First-principles data

Formula  Space group  Theory  Remark  Result
B2TeF6  P21  HSE06  -  calculated least direct gap 2.58 eV
marcasite-type RuN2  -  r2SCAN  -  shear modulus 181 GPa; Young's modulus 454 GPa
Zr12Si8SeS3  P-1  LDA  -  volume 17.1 Å³ per atom
(110) BeGeB2N4 surface  I-4  r2SCAN  may be polar  surface energy 2.60 J/m²